DFT results

compound & space group & case & functional & remark & ΔE$_f$ [eV] \\
\hline
orthorhombic AuNbS$_3$ & Cmcm, No. 63 & neutral vacant gold site (VAu), 30-site supercell, all Δμ = 0 relative to the elemental phases & OFR2 & doubtful: it includes the strain energy of another functional's geometry & 0.5 \\